Formula  Space group  Case  Functional  Remark  Result
ZnHg2Mg2Se5  R3m  -  GGA-PBEsol  doubtful: the gap is so narrow that the bands may be crossed or inverted  calculated lowest direct band-gap energy E_dir 0.041 eV
Mg6TiO8  Fm-3m  -  DD-RSH-CAM  -  calculated lowest direct band-gap energy E_dir 7.987 eV; median optical transition energy 14.87 eV
Zn3CdSSe3  Cm  -  GGA-PBEsol  -  calculated lowest direct band-gap energy E_dir 1.043 eV
Pb2YNbO6  C2/m  +1.6% biaxial strain in the (001) plane  r²SCAN  -  calculated lowest direct band-gap energy E_dir 2.620 eV
carbon dioxide-III  Cmce  at 4 GPa  OFR2  -  calculated lowest direct band-gap energy E_dir 7.463 eV
CdPO2F  P2_1/m  -  DD-r2SCANH  -  calculated lowest direct band-gap energy E_dir 3.975 eV
AuPb2O2I  R-3m  -  LAK  -  calculated lowest direct band-gap energy E_dir 2.280 eV
ZnCd5S5Te  P3m1  -  M08-HX  -  calculated lowest direct band-gap energy E_dir 2.779 eV
HfCdN2  P3m1  using the ZnHfN2 cell parameters  B3PW91  -  calculated lowest direct band-gap energy E_dir 3.428 eV
BiAs3Se6  P21/m  +1.5% biaxial strain in the (001) plane  GW (G0W0 from r2SCAN)  -  calculated lowest direct band-gap energy E_dir 1.144 eV
C18H8N4O2  C2/m  at 2 GPa  r²SCAN  -  calculated lowest direct band-gap energy E_dir 1.644 eV
Ga4Li3RbH4  Pm  -  HSE06  -  calculated lowest direct band-gap energy E_dir 0.751 eV
Sr4Li3AgTe4F4  I-42m  -3% uniaxial strain along [110], other dimensions held  r²SCAN  -  calculated lowest direct band-gap energy E_dir 2.840 eV
GaTlF6  R-3  using the InGaF6 cell parameters  DD-r2SCANH  -  calculated lowest direct band-gap energy E_dir 7.367 eV
GaAl5P5As  Pmm2  sheared by +6.75% between the [001] and [010] axes  HSE12s  -  calculated lowest direct band-gap energy E_dir 1.884 eV; directionally averaged hole effective mass (harmonic mean) 0.327 mₑ
C6H12S2  P-1  -  rVV10  -  calculated lowest direct band-gap energy E_dir 2.111 eV
Sn3P4  P-43m  using the Ge3P4 cell parameters  HSE06  -  calculated lowest direct band-gap energy E_dir 1.026 eV
ScTaO4  P21  -  GGA-PBEsol  -  calculated lowest direct band-gap energy E_dir 3.193 eV
Rb4K8SbAsBi2  Imm2  at 1 GPa  HSE06  -  calculated lowest direct band-gap energy E_dir 0.612 eV
TiPbZnMgO6  R3  using the MgZnPbMnO6 cell parameters  HSE06  -  calculated lowest direct band-gap energy E_dir 3.594 eV
Y4Ac2O8IBr  I4/mmm  -  r²SCAN  -  calculated lowest direct band-gap energy E_dir 2.583 eV
barium hexafluorostannate  Fm-3m  (111) plane strained biaxially by +0.8%  evGW@r2SCAN  -  calculated lowest direct band-gap energy E_dir 11.87 eV
C4H20B4Cl2N2O6  P-1  +2.4% [010] uniaxial strain  evGW0@r2SCAN  -  calculated lowest direct band-gap energy E_dir 7.522 eV
InGaCu2O4  P-3m1  -  GW (G0W0 from PBE)  -  calculated lowest direct band-gap energy E_dir 2.274 eV